{"compound": "ZnTiO2Cl2", "system": "2D sheet", "method": "SCAN", "remark": "doubtful", "electron affinity χ [eV]": 5.3}
{"compound": "Al2PAs", "space_group": "R3m", "method": "LDA", "calculated max. energy gap near EF [eV]": 1.263, "calculated occupied-unoccupied gap [eV]": 1.263}
{"compound": "TaMoSTe3", "space_group": "P3m1", "system": "Bi incorporated on the Te sublattice (Bi_Te) (site 3 of 3), with 16.7% bismuth", "method": "r²SCAN", "remark": "doubtful: the average over energy may be far from the value at the Fermi level itself, and can even change the other way", "density of states within about 0.4 eV of the Fermi energy [states/eV per atom]": 0.585}
{"compound": "palladium selenite (PdSeO3)", "space_group": "P21/m", "system": "2D sheet, 2 layers thick", "method": "rev-vdW-DF2", "directionally averaged hole effective mass (harmonic mean) [m_e]": 1.831}